Task: estimate the r²SCAN result for BaMoS3 [Pnma] (NSP calculation).
Answer: E_form -1.4 eV per atom